Within HISS, a V_O–2H complex near the a-SiO2/a-InGaZnO4 interface in model 2 (6.6 Å from interface 1 on the amorphous InGaZnO4 side) (remark: one site in one model; a nearby site is lower; a lower state of another sort isn't counted; a lower structure may be missing; the passivant doesn't stay bonded at the defect; includes a wider rearrangement of the stack; an unsure charge correction; not checked against measurements) is found to have a binding energy (positive if bound) relative to 2 free H atoms (Fermi level at the VBM of amorphous InGaZnO4) of 15.57 eV and a binding energy (positive if bound) relative to 2 free H atoms (Fermi level at mid-gap of amorphous InGaZnO4) of 12.01 eV.